Crystal  Space group  Case  Theory  Remark  Result
AgReO4  I41/a  -  r²SCAN  -  c33 68.12 GPa; c44 11.97 GPa; Poisson's ratio from the Hill-averaged bulk and shear moduli 0.378; vL (polycrystal) 3.023 km/s; vt (polycrystal) 1.337 km/s; elastic-constant Debye temperature TD 186.8 K
AlGeO8SiTa  I-4m2  +0.5% (001) biaxial strain  LDA  doubtful  directionally averaged hole effective mass (harmonic mean) 1.404 m_e
ellisite (AsS3Tl3)  -  -  HSE06@PBE  -  theoretical E_gap 1.61 eV
InTi  P4/mmm  in the unit cell of TiAl  PET-OMat-S (machine-learned potential)  -  minimum optical phonon frequency ω_min at the Γ point (imaginary modes negative) 213.5 cm^-1